DFT results

With our DFT code (r²SCAN), we obtain for N on diamond (111) at −2% strain an ionisation potential of 7.40 eV and an electron affinity of 3.01 eV.
Calculations on ⅓ H + ⅓ OLi + ⅓ SiH3 on the Si face of 3C-SiC(111) at −2.5% strain with our DFT code (r²SCAN) yield an ionisation potential of 3.75 eV.
With VASP (HSE06), we obtain for the Si-polar 3C-SiC(111) surface with 2/3 ML of F and 1/3 ML of Cl at a strain of +2% an ionisation potential of 8.18 eV.
Calculations on Si(111) terminated with 2/3 I and 1/3 CH<sub>3</sub> under −2% strain with VASP (HSE06) yield an ionisation potential of 5.00 eV and an electron affinity of 4.05 eV.
With our DFT code (r²SCAN), we obtain for ⅓ H + ⅓ P + ⅓ SH on Si(111) at −1% strain an ionisation potential of 5.10 eV and an electron affinity of 4.44 eV.
Calculations on Ge(111) terminated with 2/3 ML CH<sub>3</sub> and 1/3 ML OH under −1% strain with our DFT code (r²SCAN) yield an ionisation potential of 3.85 eV.
With our DFT code (r²SCAN), we obtain for the Si(111) surface with 2/3 ML of F and 1/3 ML of H an ionisation potential of 6.08 eV and an electron affinity of 5.32 eV.
Calculations on the 1:1:1 Br/Cl/NC-terminated Si(111) surface with HSE yield an ionisation potential of 7.00 eV and an electron affinity of 5.88 eV.
Calculations on mixed CF<sub>3</sub>/Sb-terminated Ge(111) (CF<sub>3</sub>:Sb = 2:1) with our DFT code (r²SCAN) yield an ionisation potential of 5.70 eV and an electron affinity of 5.35 eV.
With HSE, we obtain for C-face 3C-SiC(111) terminated with 2/3 ML CN and 1/3 ML As under −3% strain an ionisation potential of 10.3 eV and an electron affinity of 8.33 eV.
With HSE, we obtain for Si(111) terminated with 2/3 P and 1/3 CF<sub>3</sub> under +3% strain an ionisation potential of 6.43 eV and an electron affinity of 5.51 eV.
With HSE, we obtain for (111)-oriented diamond with surface coverages of ⅓ OH and ⅔ H under an applied strain of −3% an ionisation potential of 4.19 eV.
Calculations on ⅓ Br + ⅓ F + ⅓ N on Ge(111) with HSE yield an ionisation potential of 6.15 eV and an electron affinity of 5.40 eV.
With VASP (HSE06), we obtain for the Si(111) surface functionalized with an equimolar Br/CCH/CH<sub>3</sub> monolayer at a strain of −2% an ionisation potential of 4.33 eV and an electron affinity of 3.38 eV.
Calculations on ⅔ CN + ⅓ Sb on the Si face of 3C-SiC(111) at −2% strain with our DFT code (r²SCAN) yield an ionisation potential of 9.18 eV and an electron affinity of 7.61 eV.
Calculations on CH<sub>3</sub>/H/P-terminated 3C-SiC(111) (Si face, θ = 1/3 each, ε = +1%) with VASP (HSE06) yield an ionisation potential of 6.04 eV.
Calculations on ⅓ H + ⅓ OH + ⅓ SH on Si(111) at −2% strain with our DFT code (r²SCAN) yield an ionisation potential of 4.82 eV and an electron affinity of 4.28 eV.